RbCu2TaTe4 [Ama2] by hybrid DFT (HSE06) → calculated bandgap 1.8 eV
Ba4TiReO8 [Cmmm] by DFT (r2SCAN) → net magnetic moment μ 0.0 Bohr magnetons per atom
K2Ba2OTe2 [I4/mmm] by r2SCAN+rVV10 → formation enthalpy -1.9 eV/atom
V2Rh4GeAs [P4/mmm] by DFT (PBE) → formation enthalpy -0.4 eV/atom
TiCoBe4 [Cmmm] by DFT (r2SCAN) → mean atomic volume 10 Å^3/atom
Li2Cu5S5 [R3m] by DFT (r2SCAN) → mean atomic volume 16 Å^3/atom
EuIrZn2 [Cmcm] by r2SCAN+U, with Eu²⁺ and U = 5 eV → E_g (r2SCAN+U, 4f electrons included) 0.00 eV
cesium thallium trichloride [Fm-3m] by rev-vdW-DF2 → mass per unit volume 4.28 g/cc, E_hull (compound itself excluded from the hull) 15 meV/atom
TaReTe4 [Pmma] by DFT (PBE) → mass per unit volume 8.44 g/cc, cohesive energy 4.48 eV/atom
EuMg2As2 [P-3m1] by DFT (r2SCAN) → mean atomic volume 24 Å^3/atom
TlWF6 [R-3m] by hybrid DFT (HSE06) → formation enthalpy -2.5 eV/atom
Li4BO2I3 [P1] by DFT (PBE) → mass per unit volume 2.81 g/cc, E_hull (compound itself excluded from the hull) 55 meV/atom, cohesive energy 3.93 eV/atom